Within RPBE ΔSCF on r2SCAN+rVV10 geometries, a C atom (bonded to 3 H and N) of intact adsorbed HNEtMe on uncovered (110) face of molybdenum (coverage 0.89 × 10¹⁴ cm⁻²) (remark: its lab check passed, but had no case like this) is found to have a core-level C 1s binding energy (from the Fermi level, calibrated to one measured line) of 285.81 eV.

A C atom (bonded to 3 H and Al; one of 2 alike) of intact adsorbed AlMe2(OiPr) on bare (001) surface of monoclinic HfO<sub>2</sub> (coverage 0.95 × 10¹⁴ cm⁻²) was studied in HSE06 ΔSCF on r2SCAN+rVV10 geometries (remark: its lab check passed, but had no case like this; the surface is metastable, as it has a lower form; at best metastable, as a reacted form is lower; a bond of the surface opens), where its core-level C 1s binding energy (from the vacuum level of the adsorbate-free surface, calibrated to one measured line) equals 288.53 eV.

A C atom (bonded to 3 H and N; one of 2 alike) of intact adsorbed SiMe3(NMe2) on bare amorphous Al2O3 (coverage 0.90 per nm²) was studied in PBEsol ΔSCF on r2SCAN+rVV10 geometries (remark: its lab check passed, but had no case like this; one small patch, and a learned potential made the glass; at best metastable, as a reacted form is lower), where its core-level C 1s binding energy (from the vacuum level of the adsorbate-free surface, calibrated to one measured line) equals 291.68 eV.

A C atom (in C4H10O2Sb; bonded to 3 H and C; one of 2 alike) of the adsorbed product of the step O-H* + Sb(OEt)3 → O-Sb(OEt)2* + EtOH on SiO<sub>2</sub>(101) (α-cristobalite, single SiOH: 4.9 nm⁻²) (coverage 0.61 × 10¹⁴ cm⁻²) was studied in PBEsol ΔSCF on r2SCAN+rVV10 geometries (remark: its lab check passed, but had no case like this; the product may have lower forms; less sure, as electrons probably drifted into a level that the hole pulls down), where its core-level C 1s binding energy (from the vacuum level of the adsorbate-free surface, calibrated to one measured line) equals 290.05 eV.

Within r2SCAN ΔSCF on r2SCAN+rVV10 geometries, a C atom (in C3H7O; bonded to 3 H and C; C-C 1.51 Å) of reacted iPrOH (split into C3H7O (on Si) and H (on N)) on pristine (0001) facet of β-phase Si<sub>3</sub>N<sub>4</sub> (coverage 0.67 × 10¹⁴ cm⁻²) (remark: its lab check passed, but had no case like this; the surface is metastable, as it has a lower form; other products may be lower) is found to have a core-level C 1s binding energy (from the vacuum level of the adsorbate-free surface, calibrated to one measured line) of 289.46 eV.

Within PBEsol ΔSCF on r2SCAN+rVV10 geometries, a C atom (bonded to 2 H, C and Zn, and to Zn of the surface) of intact adsorbed ZnEt2 on ZnO(0001) (wurtzite, hydroxylated, 5.6 bridging OH/nm²) (coverage 0.92 × 10¹⁴ cm⁻²) (remark: its lab check passed, but had no case like this; the slab has an unscreened polarization field; the slab's own field lowers the top's lines by roughly 0.2 eV against the substrate's; at best metastable, as a reacted form is lower; a bond of the surface opens) is found to have a core-level C 1s binding energy (from the vacuum level of the adsorbate-free surface, calibrated to one measured line) of 287.76 eV.

A C atom (in C8H20N2Si; bonded to 3 C and N; C-C 1.52 to 1.53 Å, C-N 1.52 Å) of reacted SiH2(NHtBu)2 (split into C8H20N2Si (on O and Ru) and 2 × H (on Ru)) on (2×2)-O/Ru(0001) (0.25 ML, hcp hollow) (coverage 0.57 × 10¹⁴ cm⁻²) was studied in RPBE ΔSCF on r2SCAN+rVV10 geometries (remark: its lab check passed, but had no case like this; other products may be lower), where its core-level C 1s binding energy (from the Fermi level, calibrated to one measured line) equals 285.92 eV.